Simulation summary

## ordered TiTa0.5Nb0.5O4 (C222, No. 21)
PBE results
remark: doubtful: the cell and its end members may not have kept one structure
energy of mixing from TiTaO4 and TiNbO4 in the I-4m2 structure: -1.225 meV/atom